{"formula": "rutile-type TiO2 with 2 substitutional Sc on the Ti sublattice and 1 vacancy on the O sublattice per 8-formula-unit cell", "case": "fully strained single-domain (101) epilayer on RuO2, lowest-energy configuration sampled, SG P1, axes as in ideal rutile, at 0 K and constant strain", "xc": "GGA-PBEsol", "remark": "the same calculation in r2SCAN+rVV10 missed its lab check; r2SCAN+rVV10 missed a lab check of how strain shifts anatase's soft mode; undoped rutile TiO2 comes out much too soft", "polarization induced by 1 MV/cm (normal to the film, in the softer sense) [μC/cm²]": 3.96, "energy density stored at 1 MV/cm (normal to the film, in the softer sense) [J/cm³]": 1.98}
{"formula": "anatase TiO2 with 1 Ti replaced by Hf in a supercell of 8 formula units", "case": "(101) film at +2% biaxial strain, space group P1, the ideal anatase cell's axes, single domain at 0 K and fixed strain", "xc": "DFT-LDA", "remark": "the same calculation in r2SCAN+rVV10 missed its lab check; the cell is polar, so this may be a frozen ferroelectric's response; r2SCAN+rVV10 missed a lab check of how strain shifts anatase's soft mode", "polarization induced by 1 MV/cm (normal to the film, in the softer sense) [μC/cm²]": 3.93, "energy density stored at 1 MV/cm (normal to the film, in the softer sense) [J/cm³]": 1.96}
{"formula": "Be-doped rock-salt MgO (4 Be replacing Mg in 16 formula units)", "case": "one quasi-random cell, (001) film clamped to the lattice of TiN, space group P1, pseudocubic axes a ≤ b, single domain at 0 K and fixed strain", "xc": "r2SCAN+rVV10 with PBEsol's Born charges and ε∞", "remark": "not checked against measurements; r2SCAN+rVV10 missed a lab check of how strain shifts anatase's soft mode; r2SCAN+rVV10 misses the rise in permittivity seen in real (Be,Mg)O films", "polarization induced by 1 MV/cm (normal to the film, in the softer sense) [μC/cm²]": 0.70, "energy density stored at 1 MV/cm (normal to the film, in the softer sense) [J/cm³]": 0.35}
{"formula": "anatase TiO2 with 1 Ti replaced by Si in a supercell of 8 formula units", "case": "film with 0% biaxial strain in the (101) plane, P-42m symmetry, ideal anatase crystal frame, single-domain state at constant strain and 0 K", "xc": "GGA-PBEsol", "remark": "the same calculation in r2SCAN+rVV10 missed its lab check; r2SCAN+rVV10 missed a lab check of how strain shifts anatase's soft mode", "polarization induced by 1 MV/cm (normal to the film, in the softer sense) [μC/cm²]": 3.72, "energy density stored at 1 MV/cm (normal to the film, in the softer sense) [J/cm³]": 1.85}
{"formula": "perovskite-phase SrTiO3 with Ba occupying 4 of the Sr sites in 8 formula units", "case": "one quasi-random cell, (001) film clamped to the lattice of SrMoO3, space group Cc, pseudocubic axes a ≤ b, single domain at 0 K and fixed strain", "xc": "GGA-PBEsol", "remark": "the same calculation in r2SCAN+rVV10 missed its lab check; for one orientation of the dopants; seems to include a switch that may be irreversible; the cell is polar, so this may be a frozen ferroelectric's response; r2SCAN+rVV10 missed a lab check of how strain shifts anatase's soft mode; omits the quantum motion that keeps real SrTiO3 non-polar", "polarization induced by 1 MV/cm (normal to the film, in the softer sense) [μC/cm²]": 34.18, "energy density stored at 1 MV/cm (normal to the film, in the softer sense) [J/cm³]": 4.11}
{"formula": "perovskite-phase SrTiO3 with Zr occupying 1 of the Ti sites in 4 formula units", "case": "monodomain P1 phase in a (001) film, misfit strain um = +3%, pseudocubic axes a ≤ b, constant-strain conditions, T = 0 K", "xc": "GGA-PBEsol", "remark": "the same calculation in r2SCAN+rVV10 missed its lab check; for one orientation of the dopants; seems to include a switch that may be irreversible; the cell is polar, so this may be a frozen ferroelectric's response; r2SCAN+rVV10 missed a lab check of how strain shifts anatase's soft mode; omits the quantum motion that keeps real SrTiO3 non-polar", "polarization induced by 1 MV/cm (normal to the film, in the softer sense) [μC/cm²]": 15.62, "energy density stored at 1 MV/cm (normal to the film, in the softer sense) [J/cm³]": 2.91}
{"formula": "perovskite SrTiO3 with 3 Ba for Sr in 4 formula units", "case": "lowest arrangement found, (001) film clamped to the lattice of LaNiO3, space group P4mm, pseudocubic axes a ≤ b, single domain at 0 K and fixed strain", "xc": "GGA-PBEsol", "remark": "the same calculation in r2SCAN+rVV10 missed its lab check; for one orientation of the dopants; the cell is polar, so this may be a frozen ferroelectric's response; r2SCAN+rVV10 missed a lab check of how strain shifts anatase's soft mode; omits the quantum motion that keeps real SrTiO3 non-polar", "polarization induced by 1 MV/cm (normal to the film, in the softer sense) [μC/cm²]": 1.54, "energy density stored at 1 MV/cm (normal to the film, in the softer sense) [J/cm³]": 0.77}
{"formula": "SrTiO3 in its perovskite form", "case": "(110) film clamped to the lattice of SrVO3, space group Imm2, pseudocubic axes a ≤ b, single domain at 0 K and fixed strain", "xc": "r2SCAN+rVV10 with PBEsol's Born charges and ε∞", "remark": "this method missed its lab check; functionals disagree on whether it's polar; seems to include a switch that may be irreversible; the cell is polar, so this may be a frozen ferroelectric's response; r2SCAN+rVV10 missed a lab check of how strain shifts anatase's soft mode; omits the quantum motion that keeps real SrTiO3 non-polar", "polarization induced by 1 MV/cm (normal to the film, in the softer sense) [μC/cm²]": 27.07, "energy density stored at 1 MV/cm (normal to the film, in the softer sense) [J/cm³]": 5.84}